Calculated properties

* Hf$_{3}$ZrO$_{8}$ (Pmm2), (100) plane strained biaxially by +1.6%: PBE (remark: doubtful) hole eff. mass (directional harmonic avg.) 1.206 m_0
* Mg2TiO4 (Fd-3m), on the lattice of Mg2SiO4: PBEsol hole eff. mass (directional harmonic avg.) 1.832 m_0
* AlInO$_{3}$ (R3c): LDA (remark: doubtful) hole eff. mass (directional harmonic avg.) 2.664 m_0
* Ga$_{2}$Al$_{2}$PAs$_{3}$ (Cm), -2% strain applied along the [100] axis: PBEsol hole eff. mass (directional harmonic avg.) 0.189 m_0, energy relative to the unstrained structure 3.813 meV/atom, axial stress under uniaxial loading (tensile positive) -2.643 GPa
* Zr2SnSiO8 (I-4m2), +2% biaxial strain in the (001) plane, other dimensions held: PBE hole eff. mass (directional harmonic avg.) 3.889 m_0, energy relative to the unstrained structure 10.66 meV/atom, mean in-plane stress (negative in compression) 6.862 GPa
* Y$_{2}$InN$_{3}$ (Immm): PBEsol (remark: doubtful) hole eff. mass (directional harmonic avg.) 0.556 m_0
* ScZnInO$_{4}$ (R3m): mBJ hole eff. mass (directional harmonic avg.) 2.063 m_0
* SiC (P3m1): TASK hole eff. mass (directional harmonic avg.) 0.551 m_0; vs lab value: SiC (phase not stated): hole mass = 1 m_e
* TiSi$_{4}$C$_{5}$ (R3m), (0001) plane strained biaxially by +1%: PBE hole eff. mass (directional harmonic avg.) 0.814 m_0
* BaAlBO$_{3}$F$_{2}$ (P$\bar{6}$2c), -0.75% strain applied along the [0001] axis: r2SCAN (remark: doubtful) hole eff. mass (directional harmonic avg.) 5.174 m_0
* MgZnO$_{2}$ (P3m1), (0001) plane strained biaxially by +1.5%: mBJ hole eff. mass (directional harmonic avg.) 1.532 m_0
* scheelite ThGeO$_{4}$: r2SCAN (remark: doubtful) hole eff. mass (directional harmonic avg.) 1.679 m_0
* WMoTe$_{4}$ (P$\bar{6}$m2): LDA (remark: doubtful) hole eff. mass (directional harmonic avg.) 1.195 m_0
* sinoite (Si$_{2}$N$_{2}$O): r2SCAN hole eff. mass (directional harmonic avg.) 2.428 m_0
* In$_{3}$Ga$_{2}$P$_{5}$ (R3m), (0001) plane strained biaxially by -1.5%: PBEsol hole eff. mass (directional harmonic avg.) 0.166 m_0, energy relative to the unstrained structure 5.183 meV/atom, mean in-plane stress (negative in compression) -2.368 GPa
* Cu$_{2}$ThN$_{2}$ (P$\bar{3}$), under 6 GPa pressure: PBEsol hole eff. mass (directional harmonic avg.) 1.139 m_0
* InF$_{3}$ (Pm$\bar{3}$m), (001) plane strained biaxially by -2.4%: LDA (remark: doubtful) hole eff. mass (directional harmonic avg.) 2.886 m_0
* K3TaO8 (I-42m), +1.6% biaxial strain in the (001) plane, other dimensions held: r2SCAN (remark: doubtful) hole eff. mass (directional harmonic avg.) 4.156 m_0
* ScZnGaO$_{4}$ (R3m), using the ScZnInO$_{4}$ cell parameters: PBEsol hole eff. mass (directional harmonic avg.) 0.661 m_0
* Mg$_{3}$ZnO$_{4}$ (P3m1), (11$\bar{2}$0) plane strained biaxially by +3%: PBE+D4 hole eff. mass (directional harmonic avg.) 1.024 m_0
* In$_{3}$GaAlP$_{5}$ (Imm2), +3.6% [100]/[010] shear strain: AM05 hole eff. mass (directional harmonic avg.) 0.200 m_0
* WO$_{3}$ (Pm$\bar{3}$m): r2SCAN (remark: doubtful) hole eff. mass (directional harmonic avg.) 1.654 m_0
* Mg$_{6}$SnZnSe$_{8}$ (C2/m), (001) plane strained biaxially by -3%: PBE (remark: doubtful: the gap is so narrow that the bands may be inverted) hole eff. mass (directional harmonic avg.) 0.534 m_0
* Cd$_{5}$ZnS$_{2}$Se$_{4}$ (P3m1): PBE+D3 hole eff. mass (directional harmonic avg.) 0.312 m_0
* RbNa$_{5}$S$_{6}$ (Amm2): LDA hole eff. mass (directional harmonic avg.) 1.248 m_0
* Hf$_{2}$Zr$_{2}$S$_{3}$Se$_{5}$ (P3m1), (0001) plane strained biaxially by +3%: PBE hole eff. mass (directional harmonic avg.) 0.529 m_0
* Mg$_{2}$Zn$_{2}$STe$_{3}$ (Pm): PBE+D3(BJ) hole eff. mass (directional harmonic avg.) 0.295 m_0
* Pb3Ge2Te5 (R-3m), +2% biaxial strain in the (10-10) plane: PBEsol (remark: doubtful: the gap is so narrow that the bands may be inverted) hole eff. mass (directional harmonic avg.) 0.103 m_0
* InGa$_{3}$Al$_{2}$N$_{6}$ (Cm): WC hole eff. mass (directional harmonic avg.) 0.581 m_0
* CuAlTe$_{2}$, freestanding sheet, uniaxial strain of +6% in the sheet plane, transverse to the shortest primitive vector, no Poisson relaxation: GLLB-SC (remark: doubtful) hole eff. mass (directional harmonic avg.) 0.375 m_0
* GeSe, sheet: WC hole eff. mass (directional harmonic avg.) 0.112 m_0
* GeSi$_{6}$ (R3m): PBE hole eff. mass (directional harmonic avg.) 0.215 m_0